First-principles data

HSE06+SOC predicts that electron carriers in triclinic CaBi2B4O10 in No. 2 has a Seebeck coefficient (1e+18 cm⁻³ doping, 900 K) of -727 μV/K, a Seebeck coefficient (1e+19 cm⁻³ doping, 900 K) of -529 μV/K, a Seebeck coefficient (1e+20 cm⁻³ doping, 900 K) of -330 μV/K and a Seebeck coefficient (1e+21 cm⁻³ doping, 900 K) of -125 μV/K.
HSE06+SOC gives electron carriers in rhombohedral Ba2LuBiO6 in No. 148 a Seebeck coefficient (1e+18 cm⁻³ doping, 900 K) of -537 μV/K, a Seebeck coefficient (1e+19 cm⁻³ doping, 900 K) of -342 μV/K, a Seebeck coefficient (1e+20 cm⁻³ doping, 900 K) of -181 μV/K and a Seebeck coefficient (1e+21 cm⁻³ doping, 900 K) of -94 μV/K.